Na$_2$CaCuBr$_5$ (sodium calcium copper bromide) (Cmc2$_1$)
functional: r2SCAN+rVV10
mean Bader basin volume (Na): 10.7 Å³
mean Bader basin volume (Ca): 13.3 Å³
mean Bader basin volume (Cu): 15.0 Å³
mean Bader basin volume (Br): 37.9 Å³

KTaBr$_6$ (potassium tantalum bromide) (F$\bar{4}$3m)
functional: r2SCAN+rVV10
mean Bader basin volume (K): 23.3 Å³
mean Bader basin volume (Ta): 12.0 Å³
mean Bader basin volume (Br): 37.4 Å³

Ba3SrTi4O12 (I4mm)
functional: r2SCAN meta-GGA
mean Bader basin volume (Ba): 20.3 Å³
mean Bader basin volume (Sr): 16.0 Å³
mean Bader basin volume (Ti): 7.0 Å³
mean Bader basin volume (O): 12.5 Å³

CaNi$_4$Sb$_{12}$ (calcium nickel antimonide) (Im$\bar{3}$)
functional: r2SCAN meta-GGA
mean Bader basin volume (Ca): 15.3 Å³
mean Bader basin volume (Ni): 14.1 Å³
mean Bader basin volume (Sb): 27.2 Å³

PbRu(PO4)2 (C2/m)
functional: r2SCAN meta-GGA
mean Bader basin volume (Pb): 21.9 Å³
mean Bader basin volume (Ru): 10.5 Å³
mean Bader basin volume (P): 2.9 Å³
mean Bader basin volume (O): 14.6 Å³

Cs$_2$CoFeSe$_4$ (cesium cobalt iron selenide) (Fddd)
functional: r2SCAN+rVV10
mean Bader basin volume (Cs): 38.1 Å³
mean Bader basin volume (Co): 13.1 Å³
mean Bader basin volume (Fe): 12.7 Å³
mean Bader basin volume (Se): 37.3 Å³

Sc$_3$NiPd$_2$Sn$_3$ intermetallic (P$\bar{6}$2m)
functional: r2SCAN meta-GGA
mean Bader basin volume (Sc): 11.4 Å³
mean Bader basin volume (Ni): 15.7 Å³
mean Bader basin volume (Pd): 24.3 Å³
mean Bader basin volume (Sn): 23.2 Å³

Ca$_5$Cu$_3$ intermetallic (P4/mmm)
functional: r2SCAN meta-GGA
mean Bader basin volume (Ca): 18.7 Å³
mean Bader basin volume (Cu): 40.4 Å³

Sm$_3$Au$_3$Sb$_4$ (samarium gold antimonide) (I$\bar{4}$3d)
functional: r2SCAN+rVV10
mean Bader basin volume (Sm): 19.0 Å³
mean Bader basin volume (Au): 24.5 Å³
mean Bader basin volume (Sb): 28.9 Å³

Sr$_3$Fe$_2$(SeO$_3$)$_6$ (R$\bar{3}$c)
functional: r2SCAN+U
mean Bader basin volume (Sr): 17.1 Å³
mean Bader basin volume (Fe): 7.6 Å³
mean Bader basin volume (Se): 16.4 Å³
mean Bader basin volume (O): 15.2 Å³

V$_5$Mo$_7$ intermetallic (C2/m)
functional: r2SCAN meta-GGA
mean Bader basin volume (V): 11.4 Å³
mean Bader basin volume (Mo): 16.8 Å³

Cr$_5$MnSi$_2$ (chromium manganese silicide) (P$\bar{4}$m2)
functional: r2SCAN meta-GGA
mean Bader basin volume (Cr): 10.5 Å³
mean Bader basin volume (Mn): 11.1 Å³
mean Bader basin volume (Si): 14.4 Å³